First-principles data

Q: What does LAK on r2SCAN geometries give for a Ga atom (bonded to 4 O; 3.38 Å from the defect) at interstitial H (charge +1; as a hydroxyl; nearest metals In at 2.8 Å, Zn at 2.9 Å, In at 3.0 Å, Zn at 3.0 Å and In at 3.1 Å) in InGaZnO4 (amorphous, low density, 5.24 g/cm³) (remark: such values missed their lab check; a learned potential made the glass; includes a lasting rearrangement of the glass)?
A: The C_Q (e²qQ/h) of ⁷¹Ga is 17.5 MHz.

Task: estimate the rev-vdW-DF2//r2SCAN+rVV10 result for H2 adsorbed on a full inhibitor layer of methanesulfonic acid (bound by MeSO3H → CH3SO3* + ½ H2; 5.7 per nm²) on bare Ru(0001) (1.57 nm² cell) (remark: r2SCAN+rVV10 missed its lab check on layers' densities and losses; the reference surface relaxed to a lower form).
Answer: molecular adsorption energy, E(surface + molecule) − E(surface) − E(molecule) -0.61 eV

Q: What does rev-vdW-DF2 give for the reaction Al(CH3CH(CH2)CH3)F* → AlF* + CH3CH(CH2)CH3* on Al/Co-terminated CoAl(110) (remark: this method missed its lab check)?
A: The E_a from the adsorbed reactant is 0.27 eV.

Task: estimate the LAK on r2SCAN geometries result for an In atom (bonded to 5 O; 3.64 Å from the defect) at an O vacancy holding one H (charge -1; as H on metal; the missing O was bonded to 3 In and 1 Ga; nearest metals In at 2.1 Å, Ga at 2.2 Å, In at 2.5 Å, In at 2.7 Å and In at 3.7 Å) in amorphous ternary oxide containing indium and gallium in a mole ratio of 3 to 1 (remark: such values missed their lab check, which had only other elements; a learned potential made the glass; it may ionize in a larger cell; metals trap two of the electrons, and in HSE06 such forms are almost never as stable as charge +1).
Answer: C_Q(¹¹⁵In) 262 MHz

Task: estimate the rev-vdW-DF2//r2SCAN+rVV10 result for the reaction O-H* + Ta(NMe2)5 → O-Ta(NMe2)4* + HNMe2 (Ta(NMe2)5 = pentakis(dimethylamido)tantalum) at a full inhibitor layer of (dimethylamino)trimethylsilane (bound by SiMe3(NMe2) + H* → SiC3H9* + C2H7N; 2.8 per nm²) on amorphous SiO2 film surface with an areal OH density of 4.1/nm² (simulation cell cross-section 1.45 nm²) (remark: not checked against measurements; one patch of a glass that a learned potential made; the slab has a lower form).
Answer: final-state energy with products adsorbed, relative to reactants at infinite separation 2.81 eV and net reaction energy with reactants and products at infinite separation 1.86 eV

Q: What does optB88-vdW//rev-vdW-DF2 give for the dissociation of an adsorbed C6 chain into CCCC* and C2* on the Al/Rh-terminated RhAl(110) surface (chain-C6: a chain of bare carbon atoms) (remark: the same calculation in rev-vdW-DF2 missed its lab check)?
A: The E_a from the adsorbed reactant is 1.87 eV.

Task: estimate the CCSD(T)//ωB97X-D3(BJ) result for the gas-phase ligand exchange MoCp(CO)2(NO) + AlCl3 → MoCl(CO)2(NO) + AlCpCl2 (remark: not checked against measurements).
Answer: enthalpy of reaction at 298 K 179.0 kJ/mol

Task: estimate the r2SCAN on r2SCAN+rVV10 geometries result for a surface O atom (bonded to H and 2 Al, and to Zr of the adsorbate; donating an H bond to O; 0.1 Å above the adsorbate-free surface's top heavy atom) beside intact adsorbed Zr(NMe2)4 on surface-hydroxylated (0001) α-Al2O3 (areal density of bridging OH = 15.3 nm⁻²) (adsorption density 0.73 nm⁻²).
Answer: Bader charge on O in the ground state -1.48 e and Bader charge of O with the core hole (hole charge included) -0.92 e

Q: What does HISS give for a molecule of O2 occupying an interstice in an amorphous oxide of In and Ga in the atomic ratio 1:5 (void-adjacent site where it sits as triplet O2 in charge state 0, one O not bonded to any metal, the other bonded to Ga at 2.34 Å) (remark: a learned potential made the glass; not checked against measurements, and a related check on crystals missed; one site in one model)?
A: The transition level (2-/0) below E_c is 1.51 eV, the acceptor level (-/0) below E_c is 1.96 eV and the double acceptor level (2-/-) below E_c is 1.07 eV.

Q: What does transition-state theory with Eckart tunneling on PW6B95-D3(BJ)//ωB97X-D3(BJ) give for the homogeneous gas-phase silylation step RhCl(PF3)2 + Si2H6 → Rh(SiH3)(PF3)2 + SiH3Cl (remark: not checked against measurements; in ωB97M-V at 300 °C it's limited by collisions, so only an upper bound; a far lower saddle may exist; overstated, as the saddle lies below the reactants)?
A: The log10 of the high-pressure-limit rate constant (cm³ molecule⁻¹ s⁻¹) at 100 °C is -9.5, the log10 of the high-pressure-limit rate constant (cm³ molecule⁻¹ s⁻¹) at 200 °C is -9.5, the log10 of the high-pressure-limit rate constant (cm³ molecule⁻¹ s⁻¹) at 300 °C is -9.4 and the log10 of the high-pressure-limit rate constant (cm³ molecule⁻¹ s⁻¹) at 400 °C is -9.5.

Q: What does RPBE//rev-vdW-DF2 give for the reaction NH2* → NH* + H* on N/Ti-terminated TiN(100) (remark: not checked against measurements)?
A: The reaction energy E_rxn, non-interacting separate adsorbates is 1.09 eV.

Task: estimate the PBEsol on HSE06 geometries result for Fe on Ga's site in β-Ga2O3 (C2/m) (charge 0, spin 5/2, on the Ga site with 6 O at a mean 2.00 Å, about Cs symmetry, nucleus: Fe with 6 O at 1.96 to 2.12 Å, part of the defect and with the most spin) (remark: transition-metal guests' couplings missed their lab check; the orbital term is left out, and may be large).
Answer: A_iso(⁵⁷Fe) -16.4 MHz and iron-57 axial hyperfine constant (A∥ − A_iso)/2 0.15 MHz

Q: What does PBEsol ΔSCF on r2SCAN geometries give for S on O's site in monoclinic HfO2 (P21/c) (charge 0, on the O site with 3 Hf at 2.04 to 2.14 Å, atom: O with 3 Hf at 2.03 to 2.25 Å, 2.8 Å from the defect) (remark: such values missed their lab check)?
A: The O 1s BE shift referenced to the same crystallographic site in the pristine host is -0.27 eV and the O 1s core-level binding energy shift relative to the average over O sites in the perfect crystal is -0.51 eV.

Task: estimate the binary-encounter-Bethe (BEB) theory on Hartree-Fock orbitals with an ωB97M-V threshold result for gaseous GeMe(OMe)3 (name: trimethoxy(methyl)germane) (remark: not checked against measurements).
Answer: electron-impact total ionization cross section (TICS) at 70 eV 17.9 Å², electron-impact total ionization cross section (TICS) at 100 eV 17.9 Å², electron-impact total ionization cross section (TICS) at 200 eV 14.7 Å², electron-impact total ionization cross section (TICS) at 500 eV 8.87 Å² and electron-impact total ionization cross section (TICS) at 1000 eV 5.43 Å²

Q: What does PBE0-D3(BJ) give for gaseous SeEt2?
A: The Se-C internuclear separation (center-ligand) is 1.952 angstrom, the q_IAO of the central Se is 0.11 e and the q_Bader(Se), central atom is 0.14 e.

Q: What does scalar-relativistic ωB97M-V give for an isolated pair of neutral Nb and In atoms (lowest electronic state found, head-on collision, by centre-of-mass energy) (remark: not checked against measurements)?
A: The closest-approach distance at 1000 eV is 0.698 angstrom and the closest-approach distance at 3000 eV is 0.4943 angstrom.

Q: What does ωB97M-V//ωB97X-D3(BJ) give for the gas-phase dissociation SiCl(NMe2)2⁺ → Si(NMe2)2 + Cl⁺ (remark: not checked against measurements)?
A: The energy change on dissociation at 0 K is 10.12 eV.

Task: estimate the LAK + Landauer transport result for the Σ83 (735)[11-2] symmetric tilt grain boundary in fluorite CoSi2 (remark: the same calculation in r2SCAN missed its lab check on pure metals' clean boundaries; may depend on the cell's size).
Answer: resistance–area product (RA) 1.69 fΩ m², average probability of electron reflection 57.6 % and G/A (Landauer) 0.3415 ×10¹⁵ S/m²

Task: estimate the hybrid DFT (HSE06) result for the H_i–N_O center in zircon-type HfSiO4 (charge -1, spin 1/2, about C1 symmetry, nucleus: O with 1 Si at 1.61 Å and 2 Hf at 2.21 Å, 2.21 Å from the atom with the most spin) (remark: this charge is never the stable one).
Answer: ¹⁷O principal hyperfine coupling constant (smallest in magnitude) 3.26 MHz, oxygen-17 hyperfine interaction tensor eigenvalue with the middle absolute value 7.83 MHz, ¹⁷O principal hyperfine coupling constant (largest in magnitude) 8.36 MHz and A_iso^core(¹⁷O) 0.12 MHz

Q: What does ωB97M-V//r2SCAN+rVV10 give for ZnEt2 adsorbed on hydroxylated anatase TiO2(001), with 4.7 terminal OH per nm² (molecular adsorption, coverage 0.78 nm⁻²) (remark: not checked against measurements; the real surface's reconstruction is left out)?
A: The E_ad (negative values indicate attraction to the surface) is -0.69 eV.

Task: estimate the HSE06 on r2SCAN+rVV10 geometries result for h-BN-like GaN with 33.3% Sc substitution on the cation sublattice, layers constrained to be planar (epitaxial constraint: wurtzite-phase (0001), biaxial strain -2%, single quasirandom configuration, Ga32Sc16N48) (remark: not checked against measurements).
Answer: energy relative to the wurtzite film 451.2 meV per formula unit

Task: estimate the CCSD(T)//ωB97X-D3(BJ) result for gaseous AuBr2 (name: gold dibromide) (remark: not checked against measurements; includes a large, rough spin-orbit shift; a ground state's spin is unsure; the ion may have a lower form).
Answer: adiabatic IE with rearrangement upon ionization 10.12 eV

Task: estimate the r2SCAN+rVV10//rev-vdW-DF2 result for CFC(O)O(a) → CC(O)O(a) + F(a) on the Ir(111) facet (remark: the same calculation in rev-vdW-DF2 missed its lab check).
Answer: E_a from the adsorbed reactant 0.58 eV

Q: What does HSE06 on r2SCAN geometries give for SnO2 (P42/mnm) doped on the Sn site at an atomic ratio Mo/(Mo+Sn) of 4.17% (1.1×10²¹ cm⁻³) (neutral dopants in a periodic supercell, undoped r2SCAN lattice parameters, without SOC) (remark: not checked against measurements)?
A: The ratio of doped to pristine conduction band velocity where E_F would lie with one electron per dopant, corrected for the array's zone folding is 0.95, the Bloch spectral weight of the unfolded CB where E_F would lie if each dopant donated one electron is 96 %, the Mo character of the CB (at E_F for 1 e⁻ per dopant) is 0.6 % and the fraction of the conduction band on the replaced host atom prior to doping, at the filling level for one electron per dopant is 2.3 %.

Task: estimate the rev-vdW-DF2//r2SCAN+rVV10 result for the reaction Cl(g) → Cl(surface) on Mo(110) with 3.6 Cl atoms per nm² coadsorbed with a pre-existing (2×1) half monolayer of O in three-fold hollow sites (1.12 nm^2 surface supercell) (remark: r2SCAN+rVV10 missed its lab check; a rebuilt layer, which a real surface needn't reach).
Answer: average ΔE of reaction over the coverage range from zero to the present coverage -3.84 eV

Task: estimate the LAK on r2SCAN geometries result for a Zn atom (bonded to 4 O; 3.63 Å from the defect) at an O vacancy holding one H (charge -1; as H on metal; the missing O was bonded to 4 Zn; nearest metals Zn at 1.1 Å, Zn at 1.6 Å, Zn at 2.2 Å, Zn at 3.2 Å and Zn at 3.3 Å) in amorphous indium gallium zinc oxide with an atomic ratio of In:Ga:Zn = 1:1:4 (remark: such values missed their lab check; a learned potential made the glass; metals trap two of the electrons, and in HSE06 such forms are almost never as stable as charge +1; includes a lasting rearrangement of the glass).
Answer: QCC C_Q for Zn-67 -20.8 MHz

Q: What does r2SCAN+rVV10 give for the reaction 1/2 S2(g) → S(surface) on S-covered Cu(111) at a coverage of 6.1 S atoms/nm², starting from the clean surface (0.66 nm^2 surface supercell) (remark: this method missed its lab check)?
A: The average ΔE of reaction over the coverage range from zero to the present coverage is -2.20 eV and the incremental reaction energy, averaged from 4.6 per nm² up to this coverage is -1.96 eV.

Q: What does PBE0-D3(BJ)//ωB97X-D3(BJ) give for the pre-reactive complex in the gas-phase reaction of MoCl5 with (CH3)2NNH2 forming Mo(CH3N(CH3)NH)Cl4 and HCl (total electron spin 1/2) (remark: not checked against measurements)?
A: The enthalpy change from the free reactants at 298 K is -106.8 kJ/mol.

Task: estimate the CCSD(T)//ωB97X-D3(BJ) result for the gas-phase dissociative ionization e⁻ + TaH2Cl2 → TaH2Cl⁺ + Cl + 2 e⁻ (remark: not checked against measurements).
Answer: 0 K thermochemical threshold energy 12.78 eV

Task: estimate the r2SCAN+rVV10 result for the reaction B-C + H2 → B-H + H-C of one molecule with one B-C bond in non-crystalline SiBCN with 8 atom % H (represented by Si28B24N54C8H10) (at one 1.42 Å bond picked for a low product, with the attacked B bonded to 1 N and 1 C, and the leaving C to 1 B and 2 Si at angles of 117° and 125° to the bond, at the transition state) (remark: the glass is a bond-switching model; other bonds change too; the attacked bond doesn't fully break).
Answer: imaginary-mode wavenumber with the rest of the host held rigid 1242 cm⁻¹, B–C distance for the scissile bond (attacked to departing atom) 1.49 angstrom, B–H distance (attacked atom to the molecule's attacking atom) 1.35 angstrom, H–H separation between the attacking and transferring atoms of the molecule 1.06 angstrom and distance of the transferred hydrogen atom from the leaving carbon atom 1.57 angstrom

Q: What does r2SCAN+SOC + Boltzmann transport with a constant mean free path give for Heusler LiAg2In (r2SCAN-relaxed structure) (remark: not checked against measurements)?
A: The orbital contribution to the transverse MR ratio (3-axis avg., B·λ = 100 T·nm) is 0.76 %, the orbital contribution to the transverse MR ratio (3-axis avg., B·λ = 1000 T·nm) is 20 %, the longitudinal orbital magnetoresistance Δρ/ρ at Bℓ = 100 T nm, averaged over three axes is 0.25 % and the longitudinal orbital magnetoresistance Δρ/ρ at Bℓ = 1000 T nm, averaged over three axes is 9.4 %.

Task: estimate the DFT (r2SCAN) result for the Ta_B defect in c-BN (charge state +2).
Answer: off-centre shift of tantalum relative to the lattice site 0.01 angstrom